First-principles data

HfPtS4 (space group No. 10), +1.6% biaxial strain in the (001) plane | PBEsol (remark: doubtful: the k-points may have missed a band edge, or a crossing of bands) | mean electron effective mass: 0.45 m_e
Mg3In3Si2 (space group No. 6), -1.2% biaxial strain in the (001) plane | PET-MAD-S 1.6 (machine-learned potential) | volume: 22 Å³/atom
Au6SnGe (space group No. 25) | PBEsol | density: 15.94 g/cm³ | mean distance to the nearest neighbour: 2.868 Å | lattice constant a: 4.894 Å | lattice constant b: 5.825 Å | lattice constant c: 5.017 Å | mean distance from the Au site to its 12 nearest neighbours: 2.935 Å
Sn3GeSi (space group R3m), -1% biaxial strain in the (0001) plane | PBE | mean in-plane stress, positive in tension: -0.999 GPa